| compound | space group | case | functional | N(E) within ~0.2 eV of EF [states/eV per atom] |
|---|---|---|---|---|
| (110)-oriented GeMoSi surface | I4mm | 4.6 Å film | PBEsol+SOC | 0.776 |
| In2NP | R3m | - | r²SCAN | 0.098 |
| PtSeTe | P3m1 | 2D form, 2 layers | PBE | 0.226 |
| SSnTe | P3m1 | 2D form, 4 layers | PBE+D3(BJ) | 0.331 |